Calculated properties

Rb₃KNa₂Bi₂ intermetallic (P3m1), neutral missing bismuth atom (v(Bi)) (site 2 of 2), 32-atom supercell, referenced to the pure elements; r2SCAN+SOC (remark: doubtful: it includes the strain energy of another functional's geometry); defect formation energy 3.01 eV
BiCaMg₂P (P3m1), neutral missing bismuth atom (v(Bi)), 45-atom supercell, referenced to the pure elements; LDA (remark: doubtful: it includes the strain energy of another functional's geometry); defect formation energy 2.45 eV
LaIrAl intermetallic (Pnma); HSE06 (remark: doubtful: it includes the strain energy of another functional's geometry); formation enthalpy -0.92 eV atom⁻¹
Pt₂S₃Se (C2/m); r2SCAN+D3(BJ); atomic volume 20.5 Å^3/atom